- 7.6×10²⁰ cm⁻³ V-doped SiC (polytype 3C, F-43m, Si-site dopant fraction 1.56%), periodic array of neutral dopants, at the undoped r2SCAN lattice, site symmetry -42m, no spin-orbit coupling: LAK on r2SCAN geometries (remark: not checked against measurements; another form is close in energy, and other methods may prefer it) theoretical Ē(second-lowest majority-spin V d gap level) − E_VBM 2.11 eV, theoretical bottom of the second-lowest majority-spin V d level in the gap (above the valence band edge) 2.04 eV, theoretical top of the second-lowest majority-spin V d level in the gap (above the valence band edge) 2.14 eV, fractional occupation of the second-lowest majority-channel V d level in the gap 0.0 %, share on V of the second-lowest majority-spin V d level in the gap 85 %